Simulation summary

[r²SCAN+rVV10] CaBiS2F (P4/nmm): exfoliation energy = 34.4 meV/Å², exfoliation energy = 53 meV per atom, monolayer E_vac − E_VBM = 5.03 eV, electron affinity of an isolated layer = 4.05 eV